Simulation summary

[DFT (PBEsol)] strontium bismuth bromide (Sr4BiBr5) [C2/m], neutral vacancy on the Br sublattice (site 2 of 3), 30-atom simulation cell: net spin moment of the cell = 1 μB, largest spin moment on one atom = 0.036 μB
[DFT (PBEsol)] AgSbGa2S5, Ru substituting for Sb in a sheet, 1 of 4 replaced (remark: doubtful: the moment doesn't fit the electron count, so bands are partly filled on this k-mesh): net spin moment of the cell = 0.725 μB, largest spin moment on one atom = 0.068 μB
[DFT (r2SCAN)] Sr3LaFe4O12 [Im-3m], neutral N interstitial, 40-atom cell (remark: doubtful): net spin moment of the cell = 30.44 μB
[DFT (r2SCAN)] SrO2 [Cmcm], Ce substituting for Sr, 1 in 12: net spin moment of the cell = 2 μB, largest spin moment on one atom = 0.710 μB
[GAM] Rb2ReFCl5 [I4mm], Br substituting for Cl (site 1 of 2), 1 in 20: net spin moment of the cell = 12 μB, largest spin moment on one atom = 2.340 μB
[DD-RSH-CAM] Al3GaBAs5 [R3m], Zn substituting for Ga, 1 of 4 replaced (remark: doubtful): net spin moment of the cell = 0.000 μB, largest spin moment on one atom = 0.000 μB
[DFT (r2SCAN)] Fr2AsP2 [Fmmm], neutral vacancy on the Fr sublattice (8-fold site), 30-atom simulation cell: net spin moment of the cell = 1 μB, largest spin moment on one atom = 0.056 μB
[r²SCAN+D3(BJ)] scandium bismuth sulfide (ScBi3S6) [R-3], P substituting for S (site 2 of 2), 1 of 24 replaced: net spin moment of the cell = 1 μB, largest spin moment on one atom = 0.447 μB
[DFT (PBEsol)] barium scandium oxide (Ba2Sc2O5) [Pbam], P substituting for O (site 2 of 3), 1 of 20 replaced: net spin moment of the cell = 1 μB, largest spin moment on one atom = 0.452 μB
[DD-r²SCANH] Rb2LiLuCl6 [Fm-3m], Se substituting for Cl, 16.7% Se: net spin moment of the cell = 1 μB, largest spin moment on one atom = 0.564 μB
[DFT (r2SCAN)] tungsten chromium platinum nitride (WCr2PtN) [P4/mmm], neutral vacancy on the Cr sublattice, 40-atom simulation cell (remark: doubtful): net spin moment of the cell = 1.072 μB
[DFT (r2SCAN)] lithium scandium titanium oxide (LiScTi2O6) [R3], neutral vacancy on the Li sublattice, 40-atom simulation cell: net spin moment of the cell = 1 μB, largest spin moment on one atom = 0.150 μB
[WC] calcium vanadium oxide (CaV2O6) [C2/m], Cr substituting for vanadium, 25% Cr substitution: net spin moment of the cell = 1 μB, largest spin moment on one atom = 0.884 μB
[r²SCAN+D3(BJ)] potassium magnesium chloride (KMgCl3) [P4/mbm], Se substituting for Cl (4-fold site), 1 of 24 replaced: net spin moment of the cell = 1 μB, largest spin moment on one atom = 0.611 μB
[TM] strontium palladium fluoride (SrPdF6) [R-3], neutral Pd self-interstitial, 32-atom simulation cell: net spin moment of the cell = 0.001 μB, largest spin moment on one atom = 0.694 μB
[r²SCANh] Cs-Rb-Zn-Sn compound CsRb3Zn2Sn2 [Pm], Ga substituting for Zn, 1 of 8 replaced: net spin moment of the cell = 1 μB, largest spin moment on one atom = 0.066 μB